{"compound": "monoclinic La2O6ScY", "space_group": "No. 8", "method": "DFT-PBE", "remark": "doubtful: it includes the strain energy of another functional's geometry", "energy of formation [eV per atom]": -3.3}
{"compound": "CoCuGe2", "space_group": "Pmn21", "method": "DFT-PBEsol", "energy of formation [eV per atom]": -0.1}
{"compound": "ZnNiTe2", "space_group": "P-3m1", "method": "PET-OMat-S (machine-learned potential)", "energy of formation [eV per atom]": -0.1}
{"compound": "rhombohedral Au7Cs2Rb2Sn2", "space_group": "No. 160", "method": "LAK", "remark": "doubtful: it includes the strain energy of another functional's geometry", "energy of formation [eV per atom]": -0.5}
{"compound": "hexagonal titanium(IV) oxide (TiO2)", "space_group": "No. 180", "method": "DFT-PBEsol", "energy of formation [eV per atom]": -3.0, "measured": "TiO2 (phase not stated): formation enthalpy = -944.7 kJ/mol (298 K)"}
{"compound": "monoclinic BiSb3Se3Te3", "space_group": "No. 6", "method": "PBE+D3", "remark": "doubtful: it includes the strain energy of another functional's geometry", "energy of formation [eV per atom]": -0.2}
{"compound": "rhombohedral Au5CuSn6", "space_group": "No. 148", "method": "DFT-PBEsol", "energy of formation [eV per atom]": -0.2}
{"compound": "hexagonal Hg6ScZr", "space_group": "No. 187", "method": "DFT (LDA)", "remark": "doubtful: it includes the strain energy of another functional's geometry", "energy of formation [eV per atom]": -0.3}
{"compound": "orthorhombic AlAs2In2Sb", "space_group": "No. 44", "method": "SevenNet-l3i5 (machine-learned potential)", "energy of formation [eV per atom]": -0.2}
{"compound": "monoclinic Ir4Ni2PdPtSi8", "space_group": "No. 8", "method": "SevenNet-l3i5 (machine-learned potential)", "energy of formation [eV per atom]": -0.6}
{"compound": "rhombohedral BiSbSnTe4", "space_group": "No. 160", "method": "SevenNet-l3i5 (machine-learned potential)", "remark": "doubtful: it includes the strain energy of another functional's geometry", "energy of formation [eV per atom]": -0.2}
{"compound": "trigonal AlGaInP3", "space_group": "No. 156", "method": "PET-OMat-S (machine-learned potential)", "energy of formation [eV per atom]": -0.4}